Simulation summary

LDA gives the (100) facet of LiCdPSe₄ in I4̄, #82 (6.2 Å film) (remark: doubtful: it includes the strain energy of another functional's geometry) an E_surf of 0.31 J m⁻². PBEsol predicts that the (110) facet of Co₂Pt in I4/mmm, #139 (5.6 Å film) has a total magnetic moment per atom of 1.37 Bohr magnetons per atom.